Computed values

r2SCAN predicts that Co<sub>2</sub>Ni<sub>6</sub>Ir [No. 12] has a calculated electronic band gap E<sub>g</sub> with SOC included of 0.00 eV.

r2SCAN predicts that Ta<sub>4</sub>MoMn [No. 123] has a calculated electronic band gap E<sub>g</sub> with SOC included of 0.00 eV.

r2SCAN gives Pd<sub>9</sub>In<sub>2</sub>Bi [No. 123] a calculated electronic band gap E<sub>g</sub> with SOC included of 0.00 eV.

HSE06 predicts that Ta<sub>2</sub>Se<sub>3</sub>S [No. 2] has a calculated electronic band gap E<sub>g</sub> with SOC included of 0.00 eV.